Task: estimate the r²SCAN + Landauer transport result for the (110)-oriented all-bcc W/Ta/W sandwich with a spacer of 7 Ta monolayers (ordered bottom → top, strained ≤2.7%, close-packed directions in parallel) (remark: this method missed its lab check on sharp joins of pure metals; an idealized interface).
Answer: resistance–area product (RA) 1.20 fΩ m², ⟨R⟩, average electron reflection probability 49.0 % and Landauer conductance per unit area 0.4070 ×10¹⁵ S/m²

Q: What does LAK + Landauer transport give for the CsCl-type NiAl(110) / 3.4 C atoms per nm² / CsCl-type NiAl(110) junction (listed from the bottom up, close-packed rows parallel) (remark: the same calculation in r2SCAN missed its lab check on sharp joins of pure metals; an idealized interface)?
A: The resistance–area product (RA) is 0.336 fΩ m², the ⟨R⟩, average electron reflection probability is 25.6 % and the Landauer conductance per unit area is 0.7621 ×10¹⁵ S/m².

Task: estimate the LAK + Landauer transport result for the bcc W(110) / CsCl-type RuSi(110) junction (listed from the bottom up, matched at 11:6 surface cells, strained by up to 2.1%, each crystal's close-packed rows turned from the last one's by 9°) (remark: the same calculation in r2SCAN missed its lab check on sharp joins of pure metals; an idealized interface).
Answer: resistance–area product (RA) 4.87 fΩ m², ⟨R⟩ for electrons impinging from the bottom W lead 80.6 %, ⟨R⟩ from the top RuSi side 61.1 % and Landauer conductance per unit area 0.1454 ×10¹⁵ S/m²

Task: estimate the PBEsol+SOC + Landauer transport result for the bcc Mo(110) / 14.2 O atoms per nm² / bcc W(110) junction (ordered bottom → top, strained ≤0.3%, close-packed directions in parallel) (remark: the same calculation in r2SCAN missed its lab check on sharp joins of pure metals; an idealized interface).
Answer: resistance–area product (RA) 4.25 fΩ m², ⟨R⟩ for electrons impinging from the bottom Mo lead 84.0 %, electron reflection coefficient R (mean), top W side incidence 75.1 % and Landauer conductance per unit area 0.1874 ×10¹⁵ S/m²